Calculated properties

According to RPBE at r2SCAN's lattice, a defect pair of boron incorporated on the gallium sublattice and arsenic incorporated on the nitrogen sublattice (B_Ga–As_N) in wurtzite GaN (space group P6₃mc) (charge 0, Cs symmetry) has a mean distance from B to 3 N neighbours (for the defect's B) of 1.623 Å.